Computed values

According to DFT-PBEsol, a neutral Ta vacancy in Li3TaO4 (space group Pmn21) (32-atom cell, from the pure elements) has an E_f of 13.78 eV.

At the PBE+D3 level, a two-dimensional (2D) nanosheet of BiSbTe3 (space group R3m) (1 ML) shows a cleaving energy of 0.36 J/m².